Simulation summary

We ran HSE06 on r2SCAN geometries on an O atom (bonded to 2 In, 1 Ga and 1 Zn; 3.82 Å from the defect) at interstitial H (charge -1; as a hydroxyl; nearest metals Ga at 2.5 Å, In at 2.6 Å, Zn at 2.8 Å, Zn at 2.9 Å and In at 3.1 Å) in a-InGaZnO₄ (remark: such values missed their lab check; a learned potential made the glass; it may ionize in a larger cell; metals trap two of the electrons, and in HSE06 such forms are almost never as stable as charge +1) and found that its ¹⁷O C_Q is -2.78 MHz.